Simulation summary

We ran r2SCAN+rVV10 shifted to the HSE06 gap on monoclinic C12H22N2O3S in Pc, No. 7 and found that its n(589 nm) at 20° from c is 1.56, its real part of the refractive index for E ∥ b at 589 nm is 1.70 and its refractive index at 589 nm in a direction 59° from the a axis is 1.81.
We ran r2SCAN+rVV10 shifted to the HSE06 gap on BaYAlS4 in P21/m and found that its real part of the refractive index for E ∥ b at 589 nm is 2.33, its refractive index at 589 nm in a direction 42° from the a axis is 2.35 and its n(589 nm) at 24° from c is 2.40.
We ran r2SCAN+U shifted to the HSE06 gap on TmFeO3 in P63cm and found that its real part of the refractive index at 589 nm with the electric field perpendicular to c is 2.13 and its nc(589 nm) is 2.18.
We ran r2SCAN shifted to the HSE06 gap on monoclinic BaU2S5 in P2_1/c, No. 14 and found that its n(589 nm) at 8° from c is 2.89, its real part of the refractive index for E ∥ b at 589 nm is 3.07 and its refractive index n for 589 nm light polarised nearly normal to the b–c plane is 3.14.
We ran r2SCAN shifted to the HSE06 gap on tetragonal BaPb2BrF5 in P4/nmm, No. 129 and found that its real part of the refractive index at 589 nm with the electric field perpendicular to c is 1.95 and its nc(589 nm) is 1.91.
When rhombohedral Ag2TcBr6 in R-3, No. 148 is calculated with r2SCAN+rVV10 shifted to the HSE06 gap, the real part of the refractive index at 589 nm with the electric field perpendicular to c is 3.10 and the nc(589 nm) is 2.72.
When rhombohedral scandium trifluoride in R-3c, No. 167 is calculated with r2SCAN shifted to the HSE06 gap, the real part of the refractive index at 589 nm with the electric field perpendicular to c is 1.43 and the nc(589 nm) is 1.44. In experiments on ScF3 (Pm-3m), the refractive index is 1.401 (at 589 nm, only one index listed) and the refractive index is 1.401 (at 589 nm).
We ran r2SCAN+rVV10 shifted to the HSE06 gap on monoclinic C17H21BrO in P2_1, No. 4 and found that its refractive index at 589 nm in a direction 29° from the a axis is 1.64, its real part of the refractive index for E ∥ b at 589 nm is 1.73 and its n(589 nm) at 30° from c is 1.83.
When triclinic C10H18Cl4CoN2O2 in P-1, No. 2 is calculated with r2SCAN+rVV10 shifted to the HSE06 gap, the refractive index at 589 nm for light polarized at 15° to b is 1.57, the refractive index at 589 nm in a direction 40° from the a axis is 1.67 and the n(589 nm) at 40° from c is 1.70.
We ran r2SCAN+rVV10 shifted to the HSE06 gap on trigonal Ce(HPO3)2 in P-3m1, No. 164 and found that its real part of the refractive index at 589 nm with the electric field perpendicular to c is 1.89 and its nc(589 nm) is 1.75.
We ran r2SCAN shifted to the HSE06 gap on rhombohedral Sr2Ca(BO3)2 in R-3m, No. 166 and found that its real part of the refractive index at 589 nm with the electric field perpendicular to c is 1.75 and its nc(589 nm) is 1.69.
When trigonal CaZn2P2 in P-3m1, No. 164 is calculated with r2SCAN shifted to the HSE06 gap, the real part of the refractive index at 589 nm with the electric field perpendicular to c is 3.37 and the nc(589 nm) is 3.39.
We ran r2SCAN shifted to the HSE06 gap on triclinic Na2AgCaF6 in P1, No. 1 and found that its refractive index at 589 nm for light polarized at 63° to b is 1.42, its n(589 nm) at 5° from c is 1.53 and its refractive index at 589 nm in a direction 24° from the a axis is 1.54.
We ran r2SCAN shifted to the HSE06 gap on tetragonal LaAgF4 in P4/mmm, No. 123 and found that its real part of the refractive index at 589 nm with the electric field perpendicular to c is 1.61 and its nc(589 nm) is 1.60.
When orthorhombic C8H6CdCl2N4 in Cmcm, No. 63 is calculated with r2SCAN+rVV10 shifted to the HSE06 gap, the index of refraction for a-polarized light (589 nm) is 2.05, the real part of the refractive index for E ∥ b at 589 nm is 1.94 and the nc(589 nm) is 1.62.
We ran r2SCAN shifted to the HSE06 gap on triclinic VTe4O12 in P1, No. 1 and found that its refractive index at 589 nm in a direction 48° from the a axis is 2.10, its n(589 nm) at 39° from c is 2.20 and its refractive index at 589 nm for light polarized at 35° to b is 2.37.
When monoclinic Ga4SnS7 in Pc, No. 7 is calculated with r2SCAN shifted to the HSE06 gap, the real part of the refractive index for E ∥ b at 589 nm is 2.48, the refractive index at 589 nm in a direction 4° from the a axis is 2.50 and the index of refraction at 589 nm almost perpendicular to the ab-plane is 2.57.
We ran r2SCAN shifted to the HSE06 gap on monoclinic cesium dititanate in C2/m, No. 12 and found that its real part of the refractive index for E ∥ b at 589 nm is 1.86, its refractive index n for 589 nm light polarised nearly normal to the b–c plane is 1.91 and its n(589 nm) at 4° from c is 1.98.
When rhombohedral BaPb2Ti2O7 in R32, No. 155 is calculated with r2SCAN shifted to the HSE06 gap, the real part of the refractive index at 589 nm with the electric field perpendicular to c is 2.08 and the nc(589 nm) is 1.96.
We ran r2SCAN+U+rVV10 shifted to the HSE06 gap on orthorhombic Rb2CrBrCl3 in Aea2, No. 41 and found that its index of refraction for a-polarized light (589 nm) is 1.98, its real part of the refractive index for E ∥ b at 589 nm is 1.98 and its nc(589 nm) is 1.71.
We ran r2SCAN shifted to the HSE06 gap + spin-orbit coupling on triclinic NaPb2AlF8 in P-1, No. 2 and found that its refractive index at 589 nm in a direction 23° from the a axis is 1.61, its refractive index at 589 nm for light polarized at 28° to b is 1.63 and its index of refraction at 589 nm almost perpendicular to the ab-plane is 1.67.
When triclinic AgS3Br in P-1, No. 2 is calculated with r2SCAN+rVV10 shifted to the HSE06 gap, the refractive index at 589 nm for light polarized at 45° to b is 2.13, the n(589 nm) at 45° from c is 2.17 and the refractive index at 589 nm in a direction 3° from the a axis is 2.66.
When monoclinic CuCrZrS4 in Cm, No. 8 is calculated with r2SCAN shifted to the HSE06 gap, the refractive index at 589 nm in a direction 33° from the a axis is 3.54, the n(589 nm) at 24° from c is 3.75 and the real part of the refractive index for E ∥ b at 589 nm is 3.77.
When Ba6As2PCl3 in C2/m is calculated with r2SCAN+rVV10 shifted to the HSE06 gap, the index of refraction for a-polarized light (589 nm) is 2.69, the real part of the refractive index for E ∥ b at 589 nm is 2.69 and the index of refraction at 589 nm for light polarized perpendicular to the ab-plane is 2.71.